Computed values

Q: What does harmonic transition-state theory on r²SCAN+rVV10//rev-vdW-DF2 give for the reaction cyclo[C(CCH2)CCHCHCH]* → cyclo[C(C)CCHCHCH]* + CH2* on Ni/Si-terminated NiSi(111) (remark: the same calculation in rev-vdW-DF2 missed its lab check on barriers; the surface itself rearranges; the barrier may be too low, as DFT didn't follow the whole path)?
A: The 300 °C reverse rate constant per site at unit coverages, log10(k/s⁻¹) is -1.9.

Q: What does harmonic transition-state theory on optB88-vdW//rev-vdW-DF2 give for the surface step SiH2OC(CH3)(CHC(CH3)(O))* → SiHOC(CH3)(CHC(CH3)(O))* + H* on the Ir(211) surface (remark: the same calculation in rev-vdW-DF2 missed its lab check on barriers; the saddle is mainly another motion than the bond's breaking)?
A: The 300 °C reverse rate constant per site at unit coverages, log10(k/s⁻¹) is 0.4.

Q: What does harmonic transition-state theory on RPBE//rev-vdW-DF2 give for the surface reaction MoO2_ads → MoO_ads + O_ads on Mo(321) with 16.2 × 10¹⁴ cm⁻² of preadsorbed Si (in-plane cell area 1.11 nm²) (remark: the barrier may be far too high, as the path may not begin at the reactant's lowest pose; the saddle has no imaginary mode on a rigid slab)?
A: The 300 °C reverse rate constant per site at unit coverages, log10(k/s⁻¹) is -0.9.

Task: estimate the harmonic transition-state theory on rev-vdW-DF2 result for the reaction CHNH* → CH* + NH* on Si-terminated PtSi(011) (axes b < a < c) (remark: this method missed its lab check on barriers; the surface itself rearranges).
Answer: 300 °C reverse rate constant per site at unit coverages, log10(k/s⁻¹) 2.5

Q: What does harmonic transition-state theory on optB88-vdW//rev-vdW-DF2 give for the Langmuir–Hinshelwood reaction between Ti(CH3)2* and H* giving Ti(CH3)* and CH4* on Si-terminated TiSi(210) (axis convention b < c < a) (remark: the same calculation in rev-vdW-DF2 missed its lab check on barriers; the saddle is only one stage's, and another may be higher; DFT didn't follow the whole path)?
A: The 300 °C reverse rate constant per site at unit coverages, log10(k/s⁻¹) is 9.4.

Q: What does harmonic transition-state theory on r²SCAN+rVV10//rev-vdW-DF2 give for Ti(N(CH3)2)3(ad) → Ti(N(CH3)2)2(ad) + N(CH3)2(ad) on Al3Ti(110) (Al-terminated) (remark: the same calculation in rev-vdW-DF2 missed its lab check on barriers; may include the slab's own magnetism; the program warned about an electronic state)?
A: The 300 °C reverse rate constant per site at unit coverages, log10(k/s⁻¹) is 0.8.

Q: What does harmonic transition-state theory on RPBE//rev-vdW-DF2 give for the conversion of adsorbed RhCl(PF3)2 and adsorbed aluminum into adsorbed Rh(PF3)2 and adsorbed AlCl on Rh(211) (remark: the barrier may be far too high, as the path may not begin at the reactant's lowest pose; only an estimate, as no saddle converged)?
A: The 300 °C reverse rate constant per site at unit coverages, log10(k/s⁻¹) is 0.0.

Q: What does harmonic transition-state theory on r²SCAN+rVV10//rev-vdW-DF2 give for the reaction CH3CH* → CH2CH* + H* on Si-terminated tetragonal WSi2(112) (remark: the same calculation in rev-vdW-DF2 missed its lab check on barriers)?
A: The 300 °C reverse rate constant per site at unit coverages, log10(k/s⁻¹) is 2.9.